Calculated properties

short-circuited W(110)/Pca2_1-Hf₀.₅Zr₀.₅O₂(001)/W(110) heterostructure, 8 cation planes thick, ordered alloy, bcc W strained to fit the film, abrupt single-domain model, polarization counted from cubic fluorite, with Nb in place of all the outermost cations and 1/2 O added for each outermost cation at its top interface, at the top electrode by TASK on r2SCAN+rVV10 geometries (remark: the same calculation in r2SCAN+rVV10 missed its lab check; includes any change in the interface's bonding) → switching-induced shift of the electron injection barrier (P away from minus toward the electrode) 0.21 eV
bare Mo(110) vs. methylated amorphous SiO₂ standing in for SiOCH, σ(Si-CH₃) = 2.8 nm⁻², σ(OH) = 1.4 nm⁻², initial uptake of MoCl5 after the inhibitor bis(dimethylamino)dimethylsilane (100 Pa; a full layer wherever it stays), precursor pressure of 10 Pa by transition-state theory on optB88-vdW//r2SCAN+rVV10 (no better than guessing on published processes) (remark: r2SCAN+rVV10 missed its lab check on sticking probabilities; first steps on ideal surfaces, not a film's selectivity; one patch of a glass that a learned potential made; the slab may have a lower form; this approach missed its lab check on selectivity; uptake on Mo(110) is rough) → log10 uptake rate on Mo(110) minus log10 uptake rate on SiOCH at 250 °C 17.7, log10 uptake rate on Mo(110) minus log10 uptake rate on SiOCH at 400 °C 14.9, log10 uptake rate on Mo(110) minus log10 uptake rate on SiOCH at 550 °C 13.0
amorphous In-Ga mixed oxide with a molar In-to-Ga ratio of 3:1, In atom (with a share of the trapped electrons; neighbours O at 2.16, 2.26, 2.29 and 2.44 Å; nearest metal Ga at 2.71 Å; 1.89 Å from the defect) at an O vacancy (charge 0; the missing O was bonded to 1 In and 2 Ga; nearest metals Ga at 1.5 Å, In at 1.9 Å, Ga at 2.4 Å, Ga at 2.7 Å and Ga at 3.5 Å) by DFT (r2SCAN) (remark: such values missed their lab check, which had only other elements; a learned potential made the glass) → nuclear quadrupole interaction constant C_Q(¹¹⁵In) -236 MHz, asymmetry parameter η of the electric field gradient tensor 0.87
the gas-phase ligand exchange Ru(C2H5)Cp(CO)2 + AlI3 → RuCpI(CO)2 + Al(C2H5)I2 by ωB97M-V//ωB97X-D3(BJ) (remark: not checked against measurements) → ΔH of reaction at 298 K -12.6 kJ mol⁻¹, Gibbs free energy change for the reaction at 100 °C and 1 bar -20.1 kJ mol⁻¹, Gibbs free energy change for the reaction at 200 °C and 1 bar -21.7 kJ mol⁻¹, Gibbs free energy change for the reaction at 300 °C and 1 bar -23.3 kJ mol⁻¹, Gibbs free energy change for the reaction at 400 °C and 1 bar -24.8 kJ mol⁻¹
surface reaction IrCl(CO)₂_ads → Ir(CO)₂_ads + Cl_ads on single-crystal Ir(111) by rev-vdW-DF2 (remark: this method missed its lab check) → forward barrier Ea,fwd, referenced to the adsorbed reactant 0.33 eV
amorphous Ga-Zn mixed oxide with a molar Ga-to-Zn ratio of 2:1, H atom (neighbours Ga at 1.60 Å (which has 3 O), Zn at 1.92 Å (3 O); nearest O at 2.68 and 2.74 Å) at an O vacancy holding two H (charge +1; as two H on metals; the missing O was bonded to 2 Ga and 2 Zn; nearest metals Ga at 2.2 Å, Zn at 2.4 Å, Ga at 2.4 Å, Zn at 2.6 Å and Ga at 3.6 Å) by LAK on r2SCAN geometries (remark: a learned potential made the glass; this form is never the stable one in HSE06) → ¹H isotropic hyperfine coupling constant -0.6 MHz, weakest principal hyperfine coupling to the hydrogen-1 nucleus -1.7 MHz, principal value of A(¹H) with the second-largest magnitude 2.0 MHz, principal value of A(¹H) with the largest magnitude -2.0 MHz
cyclo[CH(CH(CH3)2)CH2CH2CH(CH3)CH2CH2] adsorbed on Ru(10-11) by rev-vdW-DF2 → ZPE change on adsorption -0.14 eV, Bader charge on the adsorbate (net) 0.03 e, ΔWF on adsorption, 1.59 nm² per adsorbate -0.76 eV, harmonic ν_max of the adsorbate 3016 cm⁻¹
perovskite-type LaAlO₃, (110) film at -2% biaxial strain, space group Imma, pseudocubic axes a ≤ b by PBEsol on r2SCAN+rVV10 geometries (remark: not checked against measurements) → mean Born effective charge Z*aa of O -2.47 e, average Born dynamical charge of O along b -2.47 e, average Born effective charge of O along the c axis -2.42 e
ZnO (zinc oxide), Al–vacancy defect pair (AlZn–VZn), charge 0, spin 1/2, about C1 symmetry, nucleus: Zn with 4 O at 1.97 to 1.98 Å, 4.81 Å from the atom with the most spin by PBEsol on HSE06 geometries → quadrupole coupling constant of ⁶⁷Zn 2.01 MHz, net spin within the atom's Voronoi cell 0.004 electrons
reaction Rh(acac)(cod)* + O* → Rh(acac)* + cyclo[CH(O)CH2CH2CHCHCH2CH2CH]* on Rh(211), acac: acetylacetonate, cod: 1,5-cyclooctadiene by r2SCAN+rVV10//rev-vdW-DF2 (remark: this method puts whole depositions too far uphill; the slab's lower magnetic state isn't used) → energy of reaction with all species adsorbed separately -0.44 eV
the gas-phase reaction Fe(acnac)3 → Fe(acnac)2 + acnac, acnac: 4-methylamino-3-penten-2-onato by a collision-limit estimate on r2SCAN-D4//PBE0-D3(BJ) (remark: not checked against measurements; the functionals disagree widely; a ground state's spin is unsure) → log10 of an upper bound on the high-pressure rate constant in s⁻¹ at 200 °C -0.1, log10 of an upper bound on the high-pressure rate constant in s⁻¹ at 300 °C 4.0, log10 of an upper bound on the high-pressure rate constant in s⁻¹ at 400 °C 6.9
a-In–Ga–Zn–O with cation ratio In:Ga:Zn = 1:4:1, Ga atom (bonded to 4 O at 1.83 to 1.88 Å), sample 1, generated by quenching, no defect introduced by HSE06 on r2SCAN geometries (remark: such values missed their lab check; a learned potential made the glass) → ⁷¹Ga QCC (C_Q) 14.3 MHz
Ge(100)-(2×1), with one Br on each dimer atom, etch step (*Ge)2GeBr2 + HBr(g) → (*Ge)GeBr3 + *GeH (HBr breaking the Ge-Ge back bond; once the site has reacted with 1 Br2), 1.28 nm² cell by HSE06-D3(BJ)//r2SCAN+rVV10 (remark: includes the strain of a crowded layer; its k-points omit Γ, so the gap may be too wide; one ligand starts as a bridge to another atom) → computed electronic gap of the starting thin slab model, counting surface states 1.41 eV, highest occupied level of the slab relative to the vacuum level before reaction -6.20 eV, lowest unoccupied level of the slab relative to the vacuum level before reaction -4.79 eV
isolated system of one neutral rhodium atom and one neutral mercury atom, lowest electronic state found, unrestricted calculation by scalar-relativistic r2SCAN → ⟨S²⟩ at 0.4 Å 3.76, ⟨S²⟩ at 0.45 Å 1.75, ⟨S²⟩ at 0.5 Å 0.75, ⟨S²⟩ at 0.6 Å 0.76, ⟨S²⟩ at 0.7 Å 0.76, ⟨S²⟩ at 0.8 Å 0.76
isolated system of one neutral argon atom and one neutral scandium atom, lowest-energy state found, classical scattering from the repulsive branch, as a function of c.m. collision energy by scalar-relativistic LDA (remark: not checked against measurements) → elastic momentum-transfer cross section Qm at 100 eV 3.50 Å², elastic momentum-transfer cross section Qm at 300 eV 1.98 Å², elastic momentum-transfer cross section Qm at 1000 eV 0.932 Å², elastic momentum-transfer cross section Qm at 3000 eV 0.411 Å²
W-site Sn paired with a neighbouring S vacancy in free-standing ML 2H-WS₂ by rev-vdW-DF2 (remark: not checked against measurements) → pairing energy for neutral pair from neutral constituents (positive means attraction) 1.32 eV
polar orthorhombic (Pca21) ZrO2 with Gd on 6.25% of the cation sites and Ta on 6.25% of the cation sites, stress-free, one quasi-random Zr28Gd2Ta2O64 cell, uniform polarization reversal with oxygen crossing the cation planes, through Pbcm by HSE06 on r2SCAN+rVV10 geometries (remark: not checked against measurements) → polarization reversal barrier 156.7 meV per formula unit
CdI2-type hafnium disulfide, C substituting for S (CS), atoms exchanged with reservoirs of the pure elements by r2SCAN+rVV10 with HSE06 band edges (remark: not checked against measurements) → formation energy (EF = Eg/2) 5.01 eV, most stable charge state with the Fermi level at midgap -2 e
isolated system of one neutral vanadium atom and one neutral thallium atom, lowest potential curve found, separated-atom asymptote set to zero by scalar-relativistic Hartree-Fock (remark: not checked against measurements) → two-body interaction energy at 0.7 Å separation 768.8 eV, two-body interaction energy at 0.8 Å separation 458.6 eV, two-body interaction energy at 0.9 Å separation 286.7 eV
a-In–Ga–Zn–O with cation ratio In:Ga:Zn = 10:1:1, In atom (bonded to 6 O; 3.30 Å from the defect) at interstitial H (charge +1; as a hydroxyl; nearest metals Ga at 2.4 Å, In at 2.6 Å, In at 2.9 Å, In at 3.1 Å and In at 3.3 Å) by DFT (r2SCAN) (remark: not checked against measurements; a learned potential made the glass; includes a lasting rearrangement of the glass; without the cell's charged background, about 0.2 eV higher per unit of positive charge; with the core hole its sign may differ) → initial-state chemical shift of the In 1s binding energy from its mean in the defect-free film -0.21 eV, ΔEB(In 1s, initial state) with respect to the same site in the defect-free cell -0.03 eV
amorphous HfO2 with 6.7 OH per nm², reaction [C4H7O2]* + HfCp(NMe2)3 → NMe2* + [C4H7O2]Hf(C5H5)(NMe2)2* (HfCp(NMe2)3 = (cyclopentadienyl)tris(dimethylamido)hafnium) at a full inhibitor layer of butanoic acid (bound by nPrCOOH + OH* → C4H7O2* + H2O; 5.0 per nm²), less one molecule per cell,, 1.19 nm² cell by r2SCAN+rVV10 (remark: not checked against measurements; from a constrained structure, not a true saddle; one patch of a glass that a learned potential made) → energy of the transition state with respect to the separated reactants 3.10 eV, Ea from the adsorbed state 4.08 eV
As in place of one Mo atom 1.7 Å below the Si-terminated hexagonal MoSi2(10-11) surface, As relaxes off the site by r2SCAN+rVV10 on rescaled rev-vdW-DF2 geometries (remark: the same calculation in rev-vdW-DF2 missed its lab check on pure metals; metastable, as the impurity lies lower away from the site) → formation energy of substitutional As at the Mo site relative to AsH₃(g) − 3/2 H₂(g) and Mo(s) 1.38 eV, E_segr from a like site at 4.6 Å depth to this site (negative if exothermic) -3.21 eV
Zr₄Al₃ (space group P6/mmm, no. 191), stoichiometric composition by r2SCAN + transition-state theory with r2SCAN vibrations (remark: this method missed its lab check on diffusion in compounds; leaves out a mechanism that could be faster; a lower path may exist) → Ea of Al net-transport diffusivity (not tracer) at 300 °C, ∥ c 5.43 eV, log₁₀ of the c-axis Al diffusivity for net mass transport (not the tracer diffusivity) in cm²/s at 100 °C -71.5, log₁₀ of the c-axis Al diffusivity for net mass transport (not the tracer diffusivity) in cm²/s at 300 °C -45.9, log₁₀ of the c-axis Al diffusivity for net mass transport (not the tracer diffusivity) in cm²/s at 400 °C -38.8, frequency factor D0 for net transport of aluminum along c, as distinct from tracer diffusion 70 cm²/s, activation volume ΔV* of the net-transport diffusion coefficient of Al along c (not the tracer coefficient) 0.46 atomic volumes
the reaction 4/3 AlH3(N(CH3)3)(g) + IrCl(CO)3(g) → IrAl(s) + 1/3 AlCl3(g) + 4/3 N(CH3)3(g) + 3 CO(g) + 2 H2(g) by ωB97M-V with measured sublimation enthalpies and rev-vdW-DF2's formation energy of the solid (remark: this method missed its lab check) → reaction enthalpy at 298 K -1.62 eV